PBEsol+SOC gives Sr2Ag2NiO2Se2 (I4/mmm) a magnetic moment per atom of 0.09 μ_B/atom.
r2SCAN+rVV10 predicts that the (010) Mn₅Ga₆ surface (Immm) (9.2 Å slab) has a magnetic moment per atom of 1.63 μ_B/atom.
HISS gives the (010) SrNiF₄ surface (Cmc2₁) (7.2 Å slab) (remark: not the ground state) a magnetic moment per atom of 0.33 μ_B/atom.
OFR2 predicts that Co₂NiCu (I4̄m2) has a magnetic moment per atom of 1.01 μ_B/atom.
DFT (PBEsol) predicts that Ti₄Ag₃Au₃ (Cmmm) has a magnetic moment per atom of 0.23 μ_B/atom.
DFT-LDA predicts that the (110) TiCoNiCu surface (P4mm) (6.3 Å slab) has a magnetic moment per atom of 0.08 μ_B/atom.
r2SCAN meta-GGA gives the (100) surface of Pt2Pd2Ni5 (C2/m) (10.4 Å film) a magnetic moment per atom of 0.62 μ_B/atom.
DFT (PBEsol) predicts that the (110) BaCuMnSe₃ surface (Cmcm) (3.8 Å slab) has a magnetic moment per atom of 0.67 μ_B/atom.
r2SCAN meta-GGA gives BaSr₂RuO₅ (Imm2) a magnetic moment per atom of 0.09 μ_B/atom.
r2SCAN meta-GGA gives the (110) CoNiSi surface (Pnma) (7.3 Å slab) a magnetic moment per atom of 0.47 μ_B/atom.
HSE06 hybrid DFT gives the (100) BaFeRhAs₂ surface (I4̄m2) (7.9 Å slab) a magnetic moment per atom of 0.48 μ_B/atom.
r2SCAN meta-GGA predicts that Mn12Si3Ge (Pm-3m) (remark: doubtful: the cells may be in different spin or electronic states, so their differences needn't come from the stated change) has a magnetic moment per atom of 0.25 μ_B/atom.